MgCoGa2 (Pnma), (110) face, no spin
functional: r2SCAN meta-GGA
electron work function: 4.18 eV

Ca4Cu3Ga (Pm)
functional: r2SCAN meta-GGA
rigidity modulus: 10 GPa
E-modulus: 27 GPa

Tb6ScMg22 (R3m)
functional: r2SCAN meta-GGA
B_0: 43 GPa

Hg2Sc4N3 (P-3m1)
functional: r2SCAN meta-GGA
D_calc: 7.75 g/cm3
decomposition energy (negative if stable): 15 meV per atom
cohesive energy (E_coh): 5.05 eV atom⁻¹
density of states at the Fermi level: 0.28 per eV per atom

LuIn3 (Pm-3m)
functional: r2SCAN meta-GGA
D_calc: 9.09 g/cm3
decomposition energy (negative if stable): -66 meV per atom
cohesive energy (E_coh): 3.30 eV atom⁻¹
density of states at the Fermi level: 0.48 per eV per atom

Al5Zr16N12 (Pmma)
functional: r2SCAN meta-GGA
B_0: 193 GPa

LiGdAg3Ir3(SO4)8 (C2), (001) surface
functional: r2SCAN meta-GGA
remark: perhaps lowered by a distortion
surface energy γ: 0.76 J/m^2

MoAlB4 (P6/mmm)
functional: r2SCAN meta-GGA
B_0: 244 GPa

Hf3C (R-3m), (10-14) face
functional: r2SCAN meta-GGA
surface energy γ: 1.92 J/m^2

tetragonal Tb2Ge2O7
functional: r2SCAN meta-GGA
B_0: 150 GPa

Pb7SnTe8 (Fm-3m), (210) surface
functional: r2SCAN+rVV10
surface energy γ: 0.41 J/m^2

AgHg2BS4 (I-42m)
functional: an optimally tuned hybrid with spin-orbit coupling
calculated VBM–CBM gap: 1.43 eV